Simulation summary

crystal & symmetry & system & functional & result \\
\hline
TiSnGe₂Te₂ & P4mm, no. 99 & +2.4% uniaxial strain parallel to [001] & PBEsol+DMFT & largest screened d-shell local moment in the paramagnetic phase 0.115 μ_B; max. d-shell μ_inst 1.624 μ_B; quasiparticle mass enhancement 1.071 \\
Be₂GeTiP₄ & I4̄, no. 82 & - & PBEsol+DMFT & largest screened d-shell local moment in the paramagnetic phase 0.033 μ_B; max. d-shell μ_inst 1.464 μ_B \\
Lu2RuP & Amm2 & on the lattice of La2RuP & PBEsol+DMFT & largest screened d-shell local moment in the paramagnetic phase 0.105 μ_B; max. d-shell μ_inst 1.485 μ_B; quasiparticle mass enhancement 1.085 \\
TlIrMnTa & F4̄3m, no. 216 & - & PBEsol+DMFT & largest screened d-shell local moment in the paramagnetic phase 2.027 μ_B; max. d-shell μ_inst 2.671 μ_B \\
RhAgCs₂H₆ & P3̄m1, no. 164 & - & PBEsol+DMFT & largest screened d-shell local moment in the paramagnetic phase 0.048 μ_B; max. d-shell μ_inst 1.067 μ_B \\
AuNi7 & Fm-3m & - & PBEsol+DMFT & largest screened d-shell local moment in the paramagnetic phase 0.409 μ_B; max. d-shell μ_inst 1.044 μ_B; quasiparticle mass enhancement 2.548 \\
RuMo & P6̄m2, no. 187 & - & PBEsol+DMFT & largest screened d-shell local moment in the paramagnetic phase 0.091 μ_B; max. d-shell μ_inst 1.773 μ_B; quasiparticle mass enhancement 1.148 \\
Ti₄N₃ & Cmmm, no. 65 & - & PBEsol+DMFT & largest screened d-shell local moment in the paramagnetic phase 0.090 μ_B; max. d-shell μ_inst 1.514 μ_B; quasiparticle mass enhancement 1.186 \\
Ta₃NbCN₃ & P3m1, no. 156 & - & PBEsol+DMFT & largest screened d-shell local moment in the paramagnetic phase 0.055 μ_B; max. d-shell μ_inst 1.621 μ_B; quasiparticle mass enhancement 1.028 \\
Y3TiN4 & Cmmm & - & PBEsol+DMFT & largest screened d-shell local moment in the paramagnetic phase 0.092 μ_B; max. d-shell μ_inst 1.352 μ_B; quasiparticle mass enhancement 1.109 \\
Rh₂MnTa & P4/mmm, no. 123 & - & PBEsol+DMFT & largest screened d-shell local moment in the paramagnetic phase 2.613 μ_B; max. d-shell μ_inst 3.039 μ_B \\
VHf₄S₆Se₄ & P3m1, no. 156 & - & PBEsol+DMFT & largest screened d-shell local moment in the paramagnetic phase 1.130 μ_B; max. d-shell μ_inst 2.005 μ_B; quasiparticle mass enhancement 2.078 \\
corundum-type V₂O₃ & - & - & PBEsol+DMFT & largest screened d-shell local moment in the paramagnetic phase 1.618 μ_B; max. d-shell μ_inst 2.058 μ_B; quasiparticle mass enhancement 4.778 \\
GaTiSi & Cmcm, no. 63 & biaxially strained by +1.2% in the (001) plane & PBEsol+DMFT & largest screened d-shell local moment in the paramagnetic phase 0.105 μ_B; max. d-shell μ_inst 1.636 μ_B; quasiparticle mass enhancement 1.128 \\
TiCrNaS₄ & Cm, no. 8 & pressure: 5 GPa & PBEsol+DMFT & largest screened d-shell local moment in the paramagnetic phase 2.989 μ_B; max. d-shell μ_inst 3.232 μ_B \\
MoTi₂GeSi₅ & C2, no. 5 & - & PBEsol+DMFT & largest screened d-shell local moment in the paramagnetic phase 0.087 μ_B; max. d-shell μ_inst 1.712 μ_B; quasiparticle mass enhancement 1.093 \\